First-principles data

formula  space group  case  theory  remark  result
freestanding HfO2 membrane with (112) faces and 8 cation layers, derived from the tetragonal P42/nmc polymorph  -  top and bottom surfaces each with 4 H2O added per 36 Å², Miller indices of the 3.6 × 3.6 × 5.2 Å cell  r²SCAN+rVV10  not checked against measurements; it may have no barrier to the lower form; only metastable  diagonal component of the surface stress tensor along the 5.04 Å cell edge (tension positive) 1.26 N/m; surface stress σ_s perpendicular to the 5.04 Å cell vector (negative if compressive) 0.66 N/m; shear surface stress abs(f_12) (axis 1 along the 5.04 Å lattice vector) 0.00 N/m
HfSiO4  I41/amd  interstitial Mn  DD-RSH-CAM  a lower state may be missing; this method missed its lab check  highest stable charge state 4 e; lowest value of q among the stable charge states -3 e